Computed values

ωB97M-V//ωB97X-D3(BJ) gives gaseous IrF2Cl (name: chlorodifluoroiridium) (remark: a ground state's spin is unsure) an iridium 5d content of the orbital containing the added electron in the relaxed negative ion of 74 %, a fluorine 2p content of the orbital containing the added electron in the relaxed negative ion of 15 %, a chlorine 3p content of the orbital containing the added electron in the relaxed negative ion of 10 % and a r.m.s. radius of the attached electron's orbital in the geometry-optimised anion of 1.4 angstrom.

r²SCAN+rVV10 gives Al-for-In substitution in a freestanding monolayer of InSe a lowest-energy charge state for a mid-gap Fermi level of 0.00 e.

HISS + transition-state theory with a kT/h prefactor predicts that O-vacancy defect near the interface between Al₂SiO₅ and GaN(0001) (0.8 Å into the amorphous Al2SiO5 from interface 1, the Ga face, (0001), of GaN against Al2SiO5, total charge +1, reaction: H in the O vacancy → the vacancy + H on a nearby anion) (remark: one path at one site in one model; the products have a lower arrangement; not checked against measurements) has a log10(k_rev/s⁻¹) with zero-point energy correction at 125 °C of -2.4 and a log10(k_rev/s⁻¹) with zero-point energy correction at 400 °C of 4.1.

ωB97M-V//ωB97X-D3(BJ) gives the gas-phase dissociative ionization e⁻ + MnCl(CO)2 → MnCl(CO)⁺ + CO + 2 e⁻ (remark: not checked against measurements) a minimum energy thermochemically required for the reaction at 0 K of 7.73 eV.